First-principles data

| Compound | Space group | Method | Absolute value of the nuclear quadrupole coupling constant of indium [MHz] | Highest In NQR frequency [MHz] |
|---|---|---|---|---|
| In4HfMg3 | I4/mmm | r2SCAN | 165 | 25.5 |